the product complex of the gas-phase reaction Al(CH3CH(CH3)O)(CH3)2 + Si(OH)2(OSiH3)2 → Al(OSi(OH)(OSiH3)2)(CH3)2 + CH3CH(CH3)OH, singlet; second reactant: a molecular model of a geminal silanol; surface modeled: silica by PW6B95-D3(BJ)//ωB97X-D3(BJ) (remark: not checked against measurements) -> enthalpy at 298 K with respect to the infinitely separated reactants -154.0 kJ mol⁻¹